DFT results

a-InGaZnO4, O atom (bonded to 1 In and 2 Zn; 3.64 Å from the defect) at an O vacancy holding one H (charge -1; as H on metal; the missing O was bonded to 2 Ga and 2 Zn; nearest metals Zn at 2.0 Å, Ga at 2.0 Å, Zn at 2.0 Å, Ga at 2.4 Å and Zn at 3.3 Å)
functional: DFT (r2SCAN)
remark: such values missed their lab check; a learned potential made the glass; metals trap two of the electrons, and in HSE06 such forms are almost never as stable as charge +1
NQCC C_Q for ¹⁷O: 5.27 MHz
quadrupole asymmetry parameter η: 0.37

amorphous In-Ga-Zn oxide (In:Ga:Zn = 1:1:4), O atom (bonded to 2 Ga and 2 Zn; 2.72 Å from the defect) at an O vacancy holding one H (charge +1; as H on metal; the missing O was bonded to 2 Ga and 1 Zn; nearest metals Zn at 1.9 Å, Ga at 1.9 Å, Ga at 1.9 Å, Ga at 3.2 Å and Ga at 3.4 Å)
functional: HSE06 on r²SCAN geometries
remark: such values missed their lab check; a learned potential made the glass
NQCC C_Q for ¹⁷O: 4.11 MHz